rutile SnO2, tin-site technetium, spin-polarized, total moment 1 μB at charge state +2 and 2 μB at charge state +1 by DD-r2SCAN -> trap level Et − Ev (2+/1+) 1.12 eV, trap depth Ec − Et (2+/1+) 2.87 eV
ordered Mg0.5Zn0.5Se in P-4m2, interstitial chromium, alloy with ordered site occupancies by r2SCAN+rVV10 with HSE06 band edges (remark: a lower state may be missing; less sure for a partly filled d or f shell; a charge may not be stable; an unsure finite-size correction; the host's gap may be too narrow) -> trap level Et − Ev (3+/2+) 0.05 eV, trap depth Ec − Et (3+/2+) 2.89 eV
ZrSiO4 in I4_1/amd, silicon-site iridium by r2SCAN with HSE06 band edges (remark: spin-orbit coupling matters here, and is left out; less sure for a partly filled d or f shell; the host's gap may be too narrow) -> trap level Et − Ev (0/1−) 3.87 eV, trap depth Ec − Et (0/1−) 2.58 eV, trap level Et − Ev (1−/2−) 4.55 eV, trap depth Ec − Et (1−/2−) 1.90 eV
sphalerite (ZnS), zinc-site tantalum by r2SCAN with HSE06 band edges (remark: spin-orbit coupling matters here, and is left out; less sure for a partly filled d or f shell; an unsure finite-size correction; the host's gap may be too narrow) -> trap level Et − Ev (3+/2+) 0.74 eV, trap depth Ec − Et (3+/2+) 2.64 eV